With DFT-PBEsol, we obtain for cubic PtScLiSi (F-43m) a compression modulus of 135 GPa.
Calculations on SrCdO2 (R-3m) with DFT-PBEsol yield a compression modulus of 114 GPa.
With MACE-MPA-0 (machine-learned potential), we obtain for rhombohedral SnPb2Mg2S5 (R3m) a compression modulus of 57 GPa.
With DFT-PBEsol, we obtain for monoclinic K2H2SSe (Pm) a compression modulus of 15 GPa.
Calculations on tetragonal Al5CoY (P4/mmm) with MACE-MPA-0 (machine-learned potential) yield a compression modulus of 105 GPa.
Calculations on tetragonal CrV4 (I4/m) with DFT-r2SCAN yield a compression modulus of 207 GPa.
Calculations on monoclinic GaInMo2O6 (Pm) with DFT-PBEsol yield a compression modulus of 85 GPa.
Calculations on ScPt6Al (P4/mmm) with DFT-PBEsol yield a compression modulus of 240 GPa.
Calculations on VW3 (P4/mmm) with MACE-MPA-0 (machine-learned potential) yield a compression modulus of 340 GPa.
Calculations on orthorhombic CdLa (Cmcm) with DFT-PBEsol yield a compression modulus of 39 GPa.
With MACE-MPA-0 (machine-learned potential), we obtain for hexagonal Ir2NiCo9 (P-62m) a compression modulus of 227 GPa.
With PET-OMat-S (machine-learned potential), we obtain for LuLiSTe (R-3m) a compression modulus of 47 GPa.
Calculations on orthorhombic AuPd2W3Hf6 (Cmmm) with PET-MAD-S 1.6 (machine-learned potential) yield a compression modulus of 144 GPa.
Calculations on trigonal Pb4Ge3Sn (P3m1) with MACE-MPA-0 (machine-learned potential) yield a compression modulus of 33 GPa.
With DFT-PBEsol, we obtain for ScMoC2 (P63/mmc) a compression modulus of 258 GPa.
Calculations on tetragonal Ir6MoZr (P4/mmm) with DFT-PBEsol yield a compression modulus of 330 GPa.